Simulation summary

r2SCAN+rVV10 shifted to the HSE06 gap run on Bi4In9Ga3S24 [Pm, #6] finished: index of refraction for 589 nm light polarized perpendicular to the bc-plane = 2.89, refractive index n in the crystallographic c direction at λ = 589 nm = 2.92, refractive index along the b axis at 589 nm = 2.99
r2SCAN shifted to the HSE06 gap run on Gd2Cu(SO4)2(TeO3)2 [P-1, #2] finished: refractive index n for 589 nm light polarised at 35° to the c axis = 1.75, refractive index at 589 nm in a direction 57° from the b axis = 1.82, index of refraction at 589 nm along a principal axis tilted 9° from a = 1.84
r2SCAN+rVV10 shifted to the HSE06 gap run on Rb3ClF2 [Immm, #71] finished: refractive index at 589 nm for light polarized along a = 1.49, refractive index along the b axis at 589 nm = 1.50, refractive index n in the crystallographic c direction at λ = 589 nm = 1.49
r2SCAN+U shifted to the HSE06 gap run on MgMn2(BO3)2 [R-3] finished: ordinary refractive index at 589 nm = 1.83, refractive index n in the crystallographic c direction at λ = 589 nm = 1.74